Calculated properties

[r²SCAN+U] YAc2MoO6 (space group P21/c, no. 14): formation energy from the elements = -3.4 eV/atom
[r²SCAN+rVV10] GeSe (space group Imm2, no. 44): formation energy from the elements = -0.1 eV/atom [experiment: GeSe (Pnma): formation enthalpy = -50.3 kJ/mol (298.15 K, fluorine combustion calorimetry)]